First-principles data

r²SCAN run on interstitial oxygen near the interfaces of a ZrO₂/SiO₂ bilayer dielectric on Si(001), 0.2 Å into the amorphous SiO2 from interface 3, the second interface of SiO2 with ZrO2, bonded to 1 O + 2 Zr at charge 0, bonded to 2 Zr at charge -2 (remark: one site in one model; one charge is only metastable; the defect moves or rebonds away from this site; not converged with the cell's size; its depth differs with its charge; the same calculation in HSE06 missed its lab check) finished: E_t − E_v (0/-1), Si = -0.78 eV, E_t − E_v (0/-2), Si = -1.14 eV, E_t − E_v (-1/-2), Si = -1.50 eV
r²SCAN run on interstitial hydrogen near the interfaces of a HfO₂/SiO₂ bilayer dielectric on Si(001), 2.8 Å into the a-SiO₂ layer from interface 3, its second interface with HfO₂, bonds to 1 O when charged +1, to 1 Hf when charged -1 (remark: one site in one model; the same calculation in HSE06 missed its lab check) finished: E_t − E_v (+1/-1), Si = 0.38 eV
HSE06 run on interstitial hydrogen near the interfaces of a Hf₀.₅Zr₀.₅O₂/SiO₂ bilayer dielectric on Si(001), 0.6 Å into amorphous SiO₂ from interface 2, the first SiO₂/Hf₀.₅Zr₀.₅O₂ interface, bonded to 1 O at charge +1 and to 1 Hf at charge -1 (remark: one site in one model; one charge is only metastable; the H stays a proton, with its electrons on the stack's own atoms; its depth differs with its charge; this method missed its lab check) finished: E_t − E_v (0/-1), Si = -0.36 eV, depth of the (0/-1) transition level below the Si conduction band edge = 1.49 eV, thermodynamic transition level ε(0/-1) relative to the valence band maximum of amorphous SiO₂ = 3.16 eV, trap depth below the conduction band of amorphous SiO₂, 0/-1 transition = 4.31 eV, thermodynamic transition level ε(0/-1) relative to the valence band maximum of amorphous Hf₀.₅Zr₀.₅O₂ = 2.74 eV, trap depth below the conduction band of amorphous Hf₀.₅Zr₀.₅O₂, 0/-1 transition = 2.57 eV
r²SCAN run on substitutional N on the Si site with added H near the Si₄O₅N₂/Si(001) interface, distance from interface 1 into the Si: 2.1 Å (remark: one site in one model; one charge is only metastable; the passivant doesn't stay bonded at the defect; includes a wider rearrangement of the stack; the same calculation in HSE06 missed its lab check) finished: E_t − E_v (+1/0), Si = -0.99 eV
HSE06 run on N-decorated O vacancy near the SiO₂/Si(001) interface in model 3, distance from interface 1 into the Si: 0.3 Å (remark: one site in one model; a metastable level; this method missed its lab check) finished: E_t − E_v (0/-1), Si = 0.37 eV
HSE06 run on B incorporated in place of trivalent Si (bonded to three Si) near the interface of the Al₂O₃/Si(001) stack, at a depth of 0.9 Å in Si, measured from interface 1 between its upper (001) face and Al₂O₃ (remark: one site in one model; one charge is only metastable; this method missed its lab check) finished: E_t − E_v (-1/-2), Si = 1.48 eV
HSE06 run on near-interface V_Si in the pseudomorphic Si/Si₀.₇₅Ge₀.₂₅(001) heterostructure, 7.4 Å from interface 1 into the Si, bonded to 4 Si atoms (remark: one site in one model; one charge is only metastable; this method missed its lab check) finished: E_t − E_v (+1/0), Si = 0.11 eV, depth of the (+1/0) transition level below the Si conduction band edge = 0.87 eV
HISS run on N vacancy with 2 H atoms added near the interface between Si₃N₄ and Si(001), 0.3 Å from interface 1 on the amorphous Si₃N₄ side (remark: one site in one model; the same calculation in HSE06 missed its lab check) finished: E_t − E_v (+1/-1), Si = 1.32 eV
HSE06 run on Si vacancy decorated with 2 H atoms near the interface of HfO₂ on Si(001), at a depth of 3.1 Å in Si, measured from interface 1 between its upper (001) face and HfO₂ (remark: one site in one model; one charge is only metastable; this method missed its lab check) finished: E_t − E_v (+1/0), Si = -0.16 eV, E_t − E_v (-1/-2), Si = 1.49 eV
TASK run on O vacancy close to the Si(001)/Si₂N₂O interface, within a-Si₂N₂O, 1.8 Å beyond interface 2, first shell of 2 Si (remark: one site in one model; the defect moves or rebonds away from this site; its rebonding leaves an atom further out short of a bond; the same calculation in HSE06 missed its lab check) finished: E_t − E_v (+1/0), Si = 0.51 eV